DFT results

A neutral Nb vacancy (site 3 of 5) in TaNb7P8 (space group Amm2) (32-atom cell, from the pure elements) was studied in r2SCAN meta-GGA, where its formation energy equals 4.70 eV. A neutral Se vacancy (site 2 of 3) in Cd5ZnSe3Te3 (space group P3m1) (36-atom cell, from the pure elements) was studied in PBEsol+D3 (remark: doubtful: it includes the strain energy of another functional's geometry), where its formation energy equals 3.51 eV. Within r2SCAN+SOC, neutral interstitial Ca in SrCaAuAl (space group Amm2) (24-atom cell, from the pure elements) (remark: doubtful: it includes the strain energy of another functional's geometry) is found to have a formation energy of 1.69 eV. A neutral Pb vacancy in CsPb2F5 (space group I4/mmm) (32-atom cell, from the pure elements) was studied in SevenNet-0 (machine-learned potential), where its formation energy equals 3.47 eV. Within r2SCAN+SOC, neutral interstitial Ca in BaCaN4 (space group C2) (24-atom cell, from the pure elements) (remark: doubtful: it includes the strain energy of another functional's geometry) is found to have a formation energy of 2.45 eV. A neutral Ti vacancy in HfTiP (space group P31m) (27-atom cell, from the pure elements) was studied in optB88-vdW (remark: doubtful: it includes the strain energy of another functional's geometry), where its formation energy equals 1.25 eV. Within r2SCAN meta-GGA, a neutral N vacancy (2-fold site) in BaN3Cl (space group P21/m) (30-atom cell, from the pure elements) is found to have a formation energy of 0.72 eV. A neutral Te vacancy (site 2 of 2) in Y8CGe3Te4 (space group R-3m) (32-atom cell, from the pure elements) was studied in HSE06 hybrid DFT (remark: doubtful: it includes the strain energy of another functional's geometry), where its formation energy equals 3.84 eV. Within HSE06+D3(BJ), a neutral Bi interstitial in BiSb5Se6Te3 (space group P1) (30-atom cell, from the pure elements) (remark: doubtful: it includes the strain energy of another functional's geometry) is found to have a formation energy of 1.51 eV. Within DFT (PBEsol), neutral Al on the Cu site in Rh5CuAl4 (space group P4/mmm) (40-atom cell, from the pure elements) is found to have a formation energy of -2.58 eV. Within PET-OMat-S (machine-learned potential), a neutral V-on-W antisite (site 2 of 2) in WVS2Se2 (space group Pm) (24-atom cell, from the pure elements) (remark: doubtful: it includes the strain energy of another functional's geometry) is found to have a formation energy of -0.45 eV. Within PET-MAD-S 1.6 (machine-learned potential), the neutral B interstitial in Zr7TiN8 (space group P4/mmm) (32-atom cell, from the pure elements) is found to have a formation energy of 3.09 eV. Within HSE06 hybrid DFT, a neutral C vacancy (next to 4 Nb and 2 Ti) in Ti5Nb3C2N6 (space group Pm) (32-atom cell, from the pure elements) (remark: doubtful: it includes the strain energy of another functional's geometry) is found to have a formation energy of 0.62 eV. Within DFT (PBEsol), neutral Ag on the Cu site in Sr2AgCuAs2 (space group P-6m2) (24-atom cell, from the pure elements) is found to have a formation energy of -0.14 eV. Within r2SCAN meta-GGA, a neutral Sn vacancy in Ru2InSn (space group P4/mmm) (32-atom cell, from the pure elements) (remark: doubtful) is found to have a formation energy of 3.16 eV. Within r2SCAN meta-GGA, a neutral Mo-on-Zr antisite (12-fold site) in Zr4MoIn3 (space group P4/mmm) (32-atom cell, from the pure elements) is found to have a formation energy of 2.11 eV. Within r2SCAN+D3(BJ), a neutral Zr vacancy in HfZrS4 (space group C2/c) (36-atom cell, from the pure elements) is found to have a formation energy of 9.24 eV. Within r2SCAN meta-GGA, a neutral N vacancy (site 3 of 3) in Hf5TiN5 (space group C2/m) (33-atom cell, from the pure elements) (remark: doubtful) is found to have a formation energy of 3.88 eV. Neutral Co on the Rh site in RhCo2Al3 (space group P4/mmm) (24-atom cell, from the pure elements) was studied in r2SCAN meta-GGA (remark: doubtful), where its formation energy equals 1.17 eV. Within HSE06 hybrid DFT, a neutral Tl vacancy (site 2 of 3) in Pd13Tl9 (space group P-3m1) (44-atom cell, Tl-rich) (remark: doubtful: it includes the strain energy of another functional's geometry) is found to have a formation energy of 1.99 eV. Neutral Au on the La site (next to 7 Pt) in La4Pt3Au (space group Pmm2) (32-atom cell, from the pure elements) was studied in HSE06 hybrid DFT (remark: doubtful: it includes the strain energy of another functional's geometry), where its formation energy equals 1.73 eV. Within PET-OMat-S (machine-learned potential), a neutral In-on-Te antisite in In2TeS (space group Pmn21) (32-atom cell, from the pure elements) (remark: doubtful: it relaxed to a cell whose proportions differ from the given one's by over 8%) is found to have a formation energy of 1.57 eV. Within r2SCAN meta-GGA, a neutral Cs vacancy in Cs2TiP2 (space group Ibam) (30-atom cell, from the pure elements) is found to have a formation energy of 1.93 eV. Within PBEsol+D3, neutral Sb on the As site (site 1 of 6) in GaAl6As6Sb (space group R3m) (42-atom cell, from the pure elements) (remark: doubtful: it includes the strain energy of another functional's geometry) is found to have a formation energy of 0.57 eV.